Simulation summary

* orthorhombic Pb2Si in Imm2, uniaxially strained by -0.75% along [100]: DFT-PBE density of states within about 0.2 eV of the Fermi level 0.212 states/eV per atom, energy relative to the unstrained cell 0.079 meV/atom, uniaxial stress, positive in tension -0.158 GPa